With HSE06, we obtain for SmPaGe2O8 (I-4m2) (remark: 4f levels left out) a calculated energy gap of 4.87 eV.
Calculations on PtGeTe (Pmn2_1) with HSE06 yield a calculated energy gap of 0.00 eV.